| compound | symmetry | case | method | remark | result |
|---|---|---|---|---|---|
| Pd8Pt2Rh | C2/m, No. 12 | (001) slab, 11.8 Å thick film | HSE06 | doubtful: it includes the strain energy of another functional's geometry | surface energy γ 1.85 J m⁻² |
| CdI4V | C2/m, No. 12 | 2D sheet, thickness of 2 layers | r2SCAN+D3(BJ) | - | largest atomic spin magnetic moment 2.788 μB |
| auricupride (AuCu3) | - | Mn substitutional on Cu, site fraction 1/24 | HSE06 | - | ΔE_sub -0.28 eV |
| MnPtSe4 | C2/m | sheet, 1 layer | PBEsol+SOC | not the ground state | largest atomic spin magnetic moment 3.042 μB; maximum absolute site-resolved orbital moment m_orb 0.030 μB |
| ClSe2 | C2/m, No. 12 | P substitutional on Se (3-fold site), site fraction 1/24 | rVV10 | - | ΔE_sub -0.03 eV |
| Ge4SiSn | I-4m2, No. 119 | (100) slab, H-terminated 8.2 Å slab | PBEsol | - | ionization potential 4.36 eV |
| Al2HfZn | P4/mmm, No. 123 | Cu substitutional on Zn, site fraction 1/8 | PBEsol | - | near-Fermi-level density of states (DOS, window half-width ≈ 0.4 eV) 0.267 states/eV per atom |
| RbSnBi | P63mc | Ga substituting for Sn, 1 in 8 | HSE06 | - | calculated E_LUMO − E_HOMO 0.000 eV |
| Hf2CoAl8 | P4/mmm | neutral Al vacancy (site 1 of 3), 33-atom cell | HSE06 | - | near-Fermi-level density of states (DOS, window half-width ≈ 0.4 eV) 0.271 states/eV per atom |
| Bi3SbSe6 | P21/m, No. 11 | (010) slab, 4.1 Å thick film | HSE06 | - | E_vac − E_CBM 3.54 eV |
| AlGa3Se6 | Cm, No. 8 | - | r2SCAN | doubtful | conduction-band effective mass 0.24 m_e |
| Ge2Mg3 | P43212, No. 96 | - | PBEsol | - | cell parameter a 5.306 Å; lattice parameter c 13.93 Å; density 3.696 g/cm³; mean distance to the closest neighbouring atom 2.705 Å; shortest interatomic distance d_min 2.608 Å |
| AlBaSi2Zn | I-4m2, No. 119 | (100) slab, 8.9 Å thick film | HSE06 | - | calculated energy band gap 0.00 eV |
| N5ScZr4 | I4/m, No. 87 | - | HSE06 | - | calculated energy band gap 0.00 eV |
| RuV4W | Cmmm, No. 65 | - | r2SCAN | - | E_f -0.26 eV/atom |
| La2LuNbO7 | Ama2 | - | SevenNet-0 (machine-learned potential) | - | E_f -3.34 eV/atom |
| BCrMgY2 | P4/mmm, No. 123 | - | AM05+SOC | - | magnetization M 0.47 Bohr magnetons per atom |
| Zr4Ta2C5 | C2/m | S substituting for C (site 2 of 3), 1 in 15 | r2SCAN | - | ΔE_sub -0.10 eV |
| C3N2Zr5 | R-3m, No. 166 | - | r2SCAN | - | cell parameter a 3.297 Å; lattice parameter c 40.43 Å |
| Ni4Rh | I4/mmm, No. 139 | - | PBEsol+DMFT | - | largest long-lived d-shell local moment in the paramagnetic state 0.330 μB; largest unscreened (instantaneous) d-shell local moment 1.266 μB; mass enhancement m*/m 2.032 |
| Bi2CdSn | I-42d, No. 122 | - | BEEF-vdW | doubtful: it includes the strain energy of another functional's geometry | E_f 0.09 eV/atom |
| Pt4Pd4Bi | I4/mmm | (100) surface, 16.9 Å film | PBEsol | - | surface energy γ 1.90 J m⁻² |
| Al3GaP2Sb2 | Cm, No. 8 | (010) slab, 10.3 Å thick film | r2SCAN+D3(BJ) | - | E_vac − E_CBM 4.33 eV |
| CoFe2Ni3 | Cmmm, No. 65 | (100) slab, 5.2 Å thick film | HSE06 | doubtful: it includes the strain energy of another functional's geometry | surface energy γ 2.22 J m⁻² |
| CMo2N3Ti2 | P3m1, No. 156 | Sn substitutional on Ti (next to 3 C and 3 N), site fraction 1/8 | LDA | doubtful: the cells may differ in a second way, such as a distortion that only some of them made, so their differences needn't come from the stated change | near-Fermi-level density of states (DOS, window half-width ≈ 0.4 eV) 0.427 states/eV per atom; net spin magnetic moment per cell 0.000 μB |
| Mg6Sn3Sr2 | P-62m, No. 189 | (10-10) slab, 7.5 Å thick film | PET-MAD-S 1.6 (machine-learned potential) | - | surface energy γ 0.64 J m⁻² |
| CuIn2Pt9 | P4/mmm, No. 123 | neutral C in an interstitial position, supercell of 24 atoms | HSE06 | - | near-Fermi-level density of states (DOS, window half-width ≈ 0.4 eV) 0.490 states/eV per atom |
| C5Ta4Ti | Immm, No. 71 | - | r2SCAN | - | cell parameter a 3.149 Å; lattice parameter b 4.433 Å; lattice parameter c 15.72 Å; density 12.59 g/cm³; mean distance to the closest neighbouring atom 2.210 Å; shortest interatomic distance d_min 2.204 Å |
| AgPd2Sn4 | R-3m, No. 166 | Ga substitutional on Sn (10-fold site), site fraction 1/16 | MACE-MPA-0 (machine-learned potential) | - | ΔE_sub -0.11 eV |
| Al5Co4Ni | P4/mmm, No. 123 | (110) slab, 6.0 Å thick film | HSEsol | - | calculated energy band gap 0.00 eV |
| GaMg3 | Pmmn, No. 59 | neutral Mg vacancy (site 1 of 2), Ga-rich environment, 32 atoms per supercell | HSE06 | doubtful: it includes the strain energy of another functional's geometry | formation energy -0.16 eV |
| Pd2Ag7 | P-62m | neutral Pd-on-Ag antisite (13-fold site), 27-atom cell | r2SCAN | - | mean radial shift ⟨Δr⟩ of the defect's first neighbours (negative if inward) -0.014 Å; largest displacement of a host atom 0.022 Å |